elementary step HN(CH3)2* + * → N(CH3)2* + H* on NiSi2(111) with Si termination; RPBE//rev-vdW-DF2; transition-state energy relative to the adsorbed reactant 1.11 eV; transition-state energy referenced to the vapour-phase reactant 0.72 eV